Simulation summary

| Crystal | System | Theory | Result |
|---|---|---|---|
| gaseous W(N2)⁺ | sextet, cation of: (dinitrogen)tungsten | ωB97X-D3(BJ) | centre-to-ligand W–N distance 2.074 Å |
| gaseous W(NH2)3⁻ | triplet, anion of: triamidotungsten | ωB97X-D3(BJ) | centre-to-ligand W–N distance 1.986 Å; N–W–N angle 120 degrees |
| gas-phase reaction WF6 + Si(NH2)(OSiH3)3 → W(NHSi(OSiH3)3)F5 + HF | second reactant: a molecular model of an amino group on oxide; surface modeled: silicon oxynitride | ωB97X-D3(BJ) | new W–N bond length in the first product 1.92 Å; Mayer bond order of the first product's new tungsten–nitrogen bond 1.32; W Hirshfeld charge (first product) 0.94 e; new H–F bond length in the second product 0.93 Å; Mayer's bond order for the new hydrogen-fluorine bond in the second-listed product 0.97 |
| gaseous W(NtBu)2Me2 | - | PBE0-D3(BJ) | W-N internuclear separation (center-ligand) 1.744 Å; W-C internuclear separation (center-ligand) 2.121 Å; partial charge on the central W from IAO population analysis 1.44 e; q_Bader(W), central atom 2.34 e |